DFT results

LiBe2GaSe4 in Pc; r2SCAN; ion-clamped dielectric constant (r²SCAN): 5.64
AgSe in R-3m, (11-23) surface; r2SCAN; E_surf: 0.18 J/m2